First-principles data

H-covered Si(111), reaction SiCl2(g) + H* → SiHCl2* (insertion in a surface bond) at a surface Si atom, 1.15 nm² cell by HSE06-D3(BJ)//r²SCAN+rVV10 (remark: not checked against measurements) → adsorption energy of the reactant before it reacts (negative values mean binding) -0.56 eV, reaction energy relative to the separated reactants -2.10 eV